Computed values

orthorhombic CuAgCd intermetallic in #63
functional: DFT (PBE)
mean distance from Ag to its 6 nearest neighbours: 2.696 Å